DFT results

With r2SCAN, we obtain for Zn substituting for Ga (site 1 of 2) in CdGa2Se2Te2 (P1) (1 in 10) a lattice constant a of 5.994 Å, a lattice constant b of 5.998 Å, a lattice constant c of 6.983 Å, a mean distance from the doped site to its 4 nearest neighbours of 2.561 Å and a change in volume per atom of -0.528 %.
With r2SCAN, we obtain for W substituting for Ni in L12 Ni3Sn (Pm-3m) (1 in 24) a lattice constant a of 3.712 Å, a mean distance from the doped site to its 12 nearest neighbours of 2.652 Å and a change in volume per atom of 1.957 %.
Calculations on BaSrAg2P2 (P-3m1) with r2SCAN yield a lattice constant a of 4.455 Å and a lattice constant c of 8.621 Å.
Calculations on the In$_{\mathrm{Ca}}$ defect in CaAg$_2$Se$_2$ (P$\bar{3}$m1, No. 164) (on 1 of 6 sublattice sites) with r2SCAN yield a lattice constant a of 4.331 Å, a lattice constant c of 7.138 Å, a mean distance from the doped site to its 6 nearest neighbours of 2.955 Å and a change in volume per atom of 0.033 %.